Simulation summary

Formula, Case, Theory, Effective coordination number (ECN) of Zr, Mean bond distance of Zr to its bonded neighbours [Å], Effective coordination number (ECN) of O, Mean bond distance of O to its bonded neighbours [Å]
ferroelectric orthorhombic (Pca2_1) ZrO2 with 3.12% uncompensated oxygen vacancies (per O site), "(001) film under -2% biaxial epitaxial strain, Zr32O62 cell", r2SCAN+rVV10, 6.5, 2.128, 3.4, 2.126